## monoclinic Cd2 Mg1 S2 Se2 Zn1 (Pm, monoclinic)
PET-OMAD-S (machine-learned potential) results
bulk modulus: 56 GPa